Computed values

rhombohedral B2BaGa2O7 (R32, rhombohedral) was studied in PBEsol (remark: without LO-TO splitting), where its highest Γ-point phonon frequency equals 1242 cm^-1.
rhombohedral S3Se2TeTi3 (R3, rhombohedral) (with the lattice vectors of Hf3S3Se2Te) was studied in HSE06+D3(BJ), where its lowest optical phonon frequency at Γ (imaginary shown as negative) equals 88.89 cm^-1.
Mg2BeZnS4 (R3m) was studied in PBEsol (remark: without LO-TO splitting), where its highest Γ-point phonon frequency equals 619 cm^-1.
Within LDA, CsRb2KH4 (Cmmm) is found to have an E_form of -0.28 eV per atom.